At the r2SCAN level, silicon-site vanadium in sinoite (Si2N2O) (q = +1) shows a QTAIM charge of a single O atom 1.7 Å away from the defect centre of -1.28 e, an average Bader charge of 3 N atoms 1.8 Å from the defect center of -1.86 e, an average Bader charge of 4 Si atoms 3.0 Å from the defect center of 3.13 e, an average Bader charge of 2 Si atoms 3.1 Å from the defect center of 3.12 e, an average Bader charge of 2 N atoms 3.2 Å from the defect center of -2.30 e and a QTAIM charge of a single Si atom 3.3 Å away from the defect centre of 3.12 e. According to PBEsol ΔSCF on r2SCAN+rVV10 geometries, a C atom (bonded to 3 H and In; one of 2 alike) of intact adsorbed InMe3 on clean m-HfO2(001) (adsorbate coverage of 0.95 per nm²) (remark: its lab check passed, but had no case like this; the surface is metastable, as it has a lower form) has a C 1s core-level binding energy (CLBE, from the surface's pre-adsorption vacuum level, aligned to one measured peak) of 289.38 eV. At the r2SCAN level, zinc-site scandium (Sc_Zn) in Zn4SeS3 [P-43m] (ordered alloy) shows a shortest Sc–S bond length, q = 0 of 2.52 Å and a displacement of Sc from the lattice site in charge state 0 of 0.11 Å. According to r2SCAN-D4/SMD//B3LYP-D4, the aqueous cleavage of the Si-N bond of SiF3-NHBH2 (a cluster model of SiBN) by HF2⁻ (3 further explicit waters, etchant at 1 mol/L, associative path) (remark: this method missed its lab check) has a Gibbs free energy of the reactant complex relative to the separated reactants at 25 °C of 18.5 kJ mol⁻¹, a free-energy difference at 25 °C (first intermediate, an adduct, minus separated reactants) of -24.7 kJ mol⁻¹, a Gibbs free energy of the second intermediate (adduct) relative to the separated reactants at 25 °C of 23.7 kJ mol⁻¹ and a Gibbs free energy change from the separated reactants to the product complex at 25 °C of -100.1 kJ mol⁻¹. At the PBEsol at r2SCAN's lattice level, Mn on Ga's site next to P on N's site in wurtzite GaN [P63mc] (charge +2, C3v symmetry, local vibrational mode: the highest of 2, mainly a stretch of Mn-P, in a phonon gap) (remark: its lab check passed, but had no case like this) shows a ν_harm of 456 cm^-1. According to harmonic transition-state theory on RPBE//rev-vdW-DF2, adsorbed CH3O → adsorbed HCHO + adsorbed H on η2-CuAl(001) with Al/Cu termination, lattice axes labelled so that b < c < a has a log₁₀ of the forward rate constant k_f (s⁻¹) at 200 °C of -1.5, a log₁₀ of the forward rate constant k_f (s⁻¹) at 300 °C of 0.9, a log₁₀ of the forward rate constant k_f (s⁻¹) at 400 °C of 2.6 and a log10(k_rev/s⁻¹) at 300 °C, per site at unit coverages of 3.7. According to RPBE//rev-vdW-DF2, the ALD surface step RhCl(PF3)2* + Al* → Rh(PF3)2* + AlCl* on Rh(111) with 11.4 nm⁻² of preadsorbed Al (slab cell with a surface area of 1.57 nm²) (remark: the surface itself rearranges; the layer rearranges into a lower form than its reference; an adsorbed state may be short-lived; it may split as it lands; the layer has a lower arrangement that the search missed; the layer rearranges into a higher form than its reference, and a lower one may exist; the search may have missed a lower arrangement of the layer; no saddle, as the path falls straight to the products) has a top of the proposed energy profile, referenced to the individually adsorbed reactants of 0.13 eV. According to LAK on r2SCAN geometries, a Ga atom (bonded to 6 O; to 5 O without the defect; 3.93 Å from the defect) at an O vacancy holding one H (charge +1; as H on metal; the missing O was bonded to 4 Ga; nearest metals Ga at 1.9 Å, Ga at 2.2 Å, Ga at 2.3 Å, Ga at 2.5 Å and Ga at 3.3 Å) in amorphous In-Ga oxide (In:Ga = 1:5) (remark: such values missed their lab check; a learned potential made the glass) has a ⁷¹Ga quadrupole coupling constant (C_Q) of 19.0 MHz. According to r2SCAN, an In atom (bonded to 5 O; 2.74 Å from the defect) at an O vacancy holding two H (charge 0; as one H on metal and a hydroxyl; the missing O was bonded to 2 In and 1 Ga; nearest metals Ga at 1.9 Å, In at 2.3 Å, In at 2.5 Å, Zn at 3.2 Å and Zn at 3.8 Å) in amorphous In-Ga-Zn oxide (In:Ga:Zn = 5:1:6) (remark: not checked against measurements; a learned potential made the glass; it may ionize in a larger cell; with the core hole its sign may differ) has an initial-state In 1s binding energy relative to the average for indium in the defect-free film of 0.29 eV and an In 1s binding energy shift in the initial-state approximation, relative to the same atom without the defect of 0.32 eV. According to HSE06, yttrium-site tin (Sn_Y) in bixbyite Y2O3 (6-fold O-coordinated Y site, mean distance 2.28 Å, total magnetic moment 1 μB for q = 0 and 0 μB for q = -1) (remark: one charge is never the lowest (negative U); such energies were too low in their lab check) has an E_em for electron capture at q = 0 (vertical, if radiative) of 0.76 eV and a vertical electron photoionization energy of the defect in charge state -1 of 3.52 eV. At the rev-vdW-DF2 level, the band of the bend of OH bonded to Si (the highest in wavenumber of 3 such; one mode per cell) at the reacting site before the step O-H* + SiMe2(NMe2)2 → O-SiMe(NMe2)2* + CH4 on amorphous SiO2 with 4.1 OH per nm² (1.5 nm² cell) (remark: not checked against measurements; one small patch, and a learned potential made the glass) shows an out-of-plane IR intensity per cell of 22 km/mol. According to DD-PBE0 on HSE06 geometries, N on O's site next to interstitial Cu in α-Al2O3 [R-3c] (charge +3, spin 3/2, about C1 symmetry, nucleus: Cu with 5 O at 1.91 to 1.98 Å, 1 N at 1.93 Å and 1 Al at 2.28 Å, part of the defect, 1.93 Å from the atom with the most spin) (remark: not checked against measurements) has a C_Q(⁶³Cu) of 45.7 MHz. According to DLPNO-CCSD(T)/CBS//B3LYP-D4 plus ωB97M-V/SMD solvation, NH2OH + Ge(OH)3(GeH3) → Ge(OH)3(ONH2) + GeH4 (in water) (purely implicit solvation in pure water, undissociated molecules at 1 M) (remark: checked against only a few measurements) has a Gibbs free energy of reaction at 25 °C of 5.8 kJ mol⁻¹. At the HSE06 level, Li on Zn's site next to N on O's site in InGaZnO4 [P2/m] (with its cations ordered, on the O site with 2 Ga + 2 Zn neighbours at a mean 2.03 Å, net spin 2 μB at charge +2 and 1 μB at charge +1, in a metastable form at charge +1) (remark: one charge is never the lowest (negative U); such barriers missed their lab check, and real ones can be far lower) shows a Marcus activation energy for electron capture by the defect in charge state +2 of 0.03 eV, a classical activation energy for hole capture at charge +1, from the CC diagram of 0.02 eV and a Marcus barrier for hole capture in charge state +1 of 0.02 eV. According to DD-PBE0 on HSE06 geometries, the carbon–carbon complex (C_O–C_O) in monoclinic Ga2O3 (S = 1/2 center of charge +1 and roughly C_i (inversion) symmetry, on one O site coordinated by 3 Ga at 1.91 Å on average and another by 3 Ga at 1.91 Å on average) has a total carbon spin population of 0.47 electrons, a total gallium spin population of 0.32 electrons and a total oxygen spin population of 0.20 electrons. At the r2SCAN on HSE06 geometries level, the germanium–hafnium complex (Ge_Si–Hf_Si) in beta-Si3N4 (charge -1, spin 1/2, about C1 symmetry, nucleus: Si with 4 N at 1.65 to 1.75 Å, 3.06 Å from the atom with the most spin) (remark: this charge is never the stable one) shows an integrated spin magnetization in the atom's Voronoi volume of 0.015 electrons. According to HSE06 on r2SCAN geometries, a Zn atom (neighbours O at 1.86, 1.88 and 1.91 Å; nearest metal Ga at 3.10 Å; 2.3 Å from the defect) at an O vacancy (charge +1; the missing O was bonded to 2 Ga and 1 Zn; nearest metals Ga at 1.7 Å, Zn at 2.3 Å, Ga at 3.1 Å, Ga at 3.3 Å and Ga at 3.4 Å) in a-Ga-Zn-O (cation ratio Ga:Zn = 2:1) (remark: a learned potential made the glass; it may ionize in a larger cell; this form is never the stable one in HSE06) has a site-projected s spin magnetisation (PAW sphere) of 0.003 electrons, a p-orbital spin population in the atom's PAW sphere of 0.005 electrons and a d component of the site-projected spin magnetisation (PAW sphere) of 0.005 electrons. According to r2SCAN+rVV10, wurtzite AlN co-doped with 4.17% C and 4.17% O on the anion sublattice (unstressed, Al48C2N44O2 simulation cell, collective (uniform) polarization switching through a layered hexagonal intermediate structure) has a volume per cation at the transition state of 19.66 Å3, a (c/a)_TS of 1.295 and a calculated VBM–CBM gap (at the transition state) of 3.79 eV. According to PBE0-D4//rev-vdW-DF2, the sublimation In2(C8H18As)2(Et)4(s) → In2(C8H18As)2(Et)4(g) (C8H18As has SMILES CC(C)(C)[As-]C(C)(C)C) (molecular crystal, sp. gr. P2/c, Z(primitive) = 2) (remark: the same calculation in rev-vdW-DF2 missed its lab check on differences between like compounds) has a ΔH_subl at T = 298 K of 125.0 kJ mol⁻¹. According to r2SCAN+rVV10, the ligand transfer Cl* + Hacnac → acnac* + HCl (acnac = 4-iminopent-2-en-2-olate), which hands acnac to a top Mg atom (originally bonded to 5 Cl) on MgCl2(10-14) (1.56 nm² cell) has an O-Mg separation at the saddle point (bond formed in the reaction) of 1.94 Å, a H-Cl separation at the saddle point (bond formed in the reaction) of 1.30 Å, a r(H-N) at the TS, bond broken of 2.10 Å, a r‡(Cl-Mg), shorter of two cleaved bonds of 2.74 Å, a Cl-Mg distance at the transition state, a bond that the reaction breaks, longer of two of 3.15 Å and an ω_imag at the TS, lower bound on its absolute value of 308 cm^-1. According to HISS, substitutional S on the O site near the interface of amorphous HfO2 on monolayer WS2 (3.0 Å into the amorphous HfO2 from interface 1, at a site bonded to 3 Hf, Fermi level at the VBM of monolayer WS2, against orthorhombic S8 and O2 molecules) (remark: one site in one model; not checked against measurements) has a formation energy (q = 0) of 4.39 eV. According to LAK ΔSCF on r2SCAN geometries, an N atom (bonded to 6 Ta at 2.17 to 2.30 Å; 3.1 Å from the defect's centre; 2.2 Å into the electrode from the electrode's other outer plane) at an N vacancy (4.4 Å into the electrode from the electrode's outer plane) in a stack of metal-insulator-metal stack (amorphous HfO2, TaN(001) electrodes, O excess of 4.8 atoms/nm²) (remark: atoms' shifts narrowly missed their lab check; one small model of the interface; the stack has a lower, rebuilt form) has a ΔBE (N 1s, same atom, with defect minus without) of -0.18 eV. According to r2SCAN, tantalum in an interstitial position (Ta_i) in HfZrO4 [P-1] (ordered alloy) (remark: the spin is unsure; a lower state may be missing) has an unpaired-spin count for q = 0 of 1 and an unpaired-spin count for q = -1 of 0.0. At the harmonic transition-state theory on RPBE//rev-vdW-DF2 level, the reaction Al(N(CH3)2)2(acac)* → Al(N(CH3)2)2* + acac* on Al/Cu-terminated θ-CuAl2(101) (acac: acetylacetonate) (remark: the surface itself rearranges) shows a log₁₀ of the forward rate constant k_f (s⁻¹) at 200 °C of 5.4, a log₁₀ of the forward rate constant k_f (s⁻¹) at 300 °C of 6.8, a log₁₀ of the forward rate constant k_f (s⁻¹) at 400 °C of 7.8, a log10(k_rev/s⁻¹) at 300 °C, per site at unit coverages of 10.1 and a base-10 logarithm of the reactive sticking coefficient at 300 °C of -12.2.